[HSE06+D3] Bi4Te5S [R-3m, rhombohedral]: total magnetic moment per atom = 0.00 μ_B/atom
[r2SCAN meta-GGA] K2SrZn2O4 [C2/m, monoclinic]: total magnetic moment per atom = 0.00 μ_B/atom
[r2SCAN meta-GGA] Ni3Si4 [R-3m, rhombohedral]: total magnetic moment per atom = 0.00 μ_B/atom
[r2SCAN meta-GGA] Zn7FeTa8O28 [P1] (remark: the magnetic order is undecided): total magnetic moment per atom = 0.09 μ_B/atom
[r2SCAN meta-GGA] ZrNb3 [Immm]: total magnetic moment per atom = 0.00 μ_B/atom
[r2SCAN meta-GGA] benitoite-type BaTiSi3O9: total magnetic moment per atom = 0.00 μ_B/atom
[r2SCAN meta-GGA] Sr2PtN2 [I4/mmm, tetragonal]: total magnetic moment per atom = 0.00 μ_B/atom
[r²SCAN+U] ScPO4 [Pnma, orthorhombic]: total magnetic moment per atom = 0.00 μ_B/atom
[HSE06 hybrid DFT] Ca(VO)2(PO4)2 [Fdd2, orthorhombic] (remark: the magnetic order is undecided): total magnetic moment per atom = 0.13 μ_B/atom
[r²SCAN+rVV10] CsNa6Au2 [P4/mmm]: total magnetic moment per atom = 0.00 μ_B/atom
[r²SCAN+rVV10] Sr2As2S5 [Pca21]: total magnetic moment per atom = 0.00 μ_B/atom
[HSE06+D3] AgCd2InS4 [Cm, monoclinic]: total magnetic moment per atom = 0.00 μ_B/atom